Simulation summary

| Formula | System | Functional | Remark | Result |
|---|---|---|---|---|
| Si(100)-(2×1) with one OH and one H coadsorbed on each dimer in a non-alternating arrangement along the row | C atom (in C2H4O2; bonded to 2 O and C, and to Si of the surface) of reacted acetic acid (inserted into a surface Si-Si bond), coverage 0.85 × 10¹⁴ cm⁻² | r2SCAN ΔSCF on r2SCAN+rVV10 geometries | other products may be lower | C 1s XPS peak position on a binding-energy scale zeroed at the adsorbate-free surface's vacuum level and calibrated with one measured line 291.72 eV |
| amorphous SiO2 surface at a coverage of 4.1 Si-CH3 groups per nm² | C atom (in a molecule with no bond to the surface; bonded to O and Co; one of 6 alike) of intact adsorbed dicobalt hexacarbonyl tert-butylacetylene, coverage 0.69 × 10¹⁴ cm⁻² | HSE06 ΔSCF on r2SCAN+rVV10 geometries | its lab check passed, but had no case like this; one small patch, and a learned potential made the glass; less sure, as electrons probably drifted into a level that the hole pulls down | C 1s XPS peak position on a binding-energy scale zeroed at the adsorbate-free surface's vacuum level and calibrated with one measured line 292.68 eV |
| pristine iridium (111) substrate | C atom (bonded to F, and to 3 Ir of the surface) of intact adsorbed CF, coverage 0.98 × 10¹⁴ cm⁻² | RPBE ΔSCF on r2SCAN+rVV10 geometries | its lab check passed, but had no case like this | carbon 1s electron binding energy below the Fermi level after calibration against a single experimental peak 285.67 eV |
| bare Si0.5Ge0.5(100), with buckled dimers (p(2×2)) | C atom (bonded to 3 H and C) of intact adsorbed acetic acid, coverage 0.82 per nm² | PBEsol ΔSCF on r2SCAN+rVV10 geometries | one random arrangement of the alloy; less sure, as electrons probably drifted into a level that the hole pulls down | C 1s XPS peak position on a binding-energy scale zeroed at the adsorbate-free surface's vacuum level and calibrated with one measured line 291.21 eV |
| pristine (-111) facet of m-HfO2 | C atom (bonded to 3 H and Ga, and to Hf of the surface) of intact adsorbed GaMe3, coverage 0.76 × 10¹⁴ cm⁻² | r2SCAN ΔSCF on r2SCAN+rVV10 geometries | its lab check passed, but had no case like this | C 1s XPS peak position on a binding-energy scale zeroed at the adsorbate-free surface's vacuum level and calibrated with one measured line 288.63 eV |
| bare Mo(110) | C atom (bonded to H, N and C, and to Mo of the surface; one of 2 alike) of intact adsorbed imidazole, coverage 0.89 per nm² | r2SCAN ΔSCF on r2SCAN+rVV10 geometries | its lab check passed, but had no case like this | carbon 1s electron binding energy below the Fermi level after calibration against a single experimental peak 284.67 eV |
| clean α-Al2O3(0001) surface | C atom (bonded to 3 H and Si; one of 3 alike) of intact adsorbed SiHMe3, coverage 0.73 × 10¹⁴ cm⁻² | PBEsol ΔSCF on r2SCAN+rVV10 geometries | its lab check passed, but had no case like this; at best metastable, as a reacted form is lower | C 1s XPS peak position on a binding-energy scale zeroed at the adsorbate-free surface's vacuum level and calibrated with one measured line 289.62 eV |
| pristine ruthenium (0001) substrate | C atom (bonded to 3 C and Ru; one of 2 alike) of intact adsorbed Ru(EtCp)2, coverage 0.99 × 10¹⁴ cm⁻² | RPBE ΔSCF on r2SCAN+rVV10 geometries | its lab check passed, but had no case like this; at best metastable, as a reacted form is lower; the hole is probably overscreened in this small cell; a charge-transfer final state, so the main line may lie higher | carbon 1s electron binding energy below the Fermi level after calibration against a single experimental peak 285.30 eV |
| pristine am-InGaZnO4 surface | C atom (in C5H5Mg; bonded to H, 2 C and Mg; one of 3 alike) of reacted MgCp2 (split into C5H5Mg (on O and Zn) and C5H5 (on In)), coverage 0.86 × 10¹⁴ cm⁻² | HSE06 ΔSCF on r2SCAN+rVV10 geometries | its lab check passed, but had no case like this; one small patch, and a learned potential made the glass; other products may be lower | C 1s XPS peak position on a binding-energy scale zeroed at the adsorbate-free surface's vacuum level and calibrated with one measured line 290.18 eV |
| bare RuAl(110) surface | C atom (bonded to H, 2 C and Ru, and to Ru of the surface) of intact adsorbed Ru(EtCp)2, coverage 1.00 × 10¹⁴ cm⁻² | r2SCAN ΔSCF on r2SCAN+rVV10 geometries | its lab check passed, but had no case like this; partly dissociated, with a bond stretched by over 18%; at best metastable, as a reacted form is lower | carbon 1s electron binding energy below the Fermi level after calibration against a single experimental peak 284.77 eV |
| pristine (001) facet of C54-type TiSi2 | C atom (bonded to 3 H and C; 2.9 Å above the adsorbate-free surface's top heavy atom) of intact adsorbed acetone, coverage 0.64 × 10¹⁴ cm⁻² | RPBE ΔSCF on r2SCAN+rVV10 geometries | its lab check passed, but had no case like this; the thin slab distorts; the surface is metastable, as it has a lower form | carbon 1s electron binding energy below the Fermi level after calibration against a single experimental peak 285.06 eV |
| β-Si3N4(0001) with 6.0 NH2 and 6.0 NH per nm² | C atom (in C5MoO5; bonded to O and Mo; C-O 1.15 Å, C-Mo 2.04 Å; one of 4 alike) of the adsorbed product of the step Mo(CO)6 → Mo(CO)5* + CO, coverage 0.67 per nm² | r2SCAN ΔSCF on r2SCAN+rVV10 geometries | its lab check passed, but had no case like this; the product may have lower forms | C 1s XPS peak position on a binding-energy scale zeroed at the adsorbate-free surface's vacuum level and calibrated with one measured line 290.84 eV |
| bare NiAl(110) surface | C atom (bonded to 3 H and Zn; one of 2 alike) of intact adsorbed ZnMe2, coverage 1.08 × 10¹⁴ cm⁻² | RPBE ΔSCF on r2SCAN+rVV10 geometries | its lab check passed, but had no case like this; at best metastable, as a reacted form is lower | carbon 1s electron binding energy below the Fermi level after calibration against a single experimental peak 282.88 eV |
| bare Rh(111) | C atom (in C4O4W; bonded to O and W, and to 3 Rh of the surface) of reacted W(CO)6 (split into C4O4W (on Rh) and 2 × CO (on Rh)), coverage 1.01 per nm² | PBEsol ΔSCF on r2SCAN+rVV10 geometries | its lab check passed, but had no case like this; other products may be lower | carbon 1s electron binding energy below the Fermi level after calibration against a single experimental peak 285.51 eV |
| bare TiN(100) | C atom (bonded to 3 H and C; one of 3 alike) of intact adsorbed NEt3, coverage 0.86 per nm² | RPBE ΔSCF on r2SCAN+rVV10 geometries | its lab check passed, but had no case like this; the hole is probably overscreened in this small cell | carbon 1s electron binding energy below the Fermi level after calibration against a single experimental peak 286.22 eV |
| pristine tungsten (110) substrate | C atom (bonded to 3 H and C) of intact adsorbed HexSH, coverage 0.88 × 10¹⁴ cm⁻² | RPBE ΔSCF on r2SCAN+rVV10 geometries | its lab check passed, but had no case like this; at best metastable, as a reacted form is lower | carbon 1s electron binding energy below the Fermi level after calibration against a single experimental peak 284.52 eV |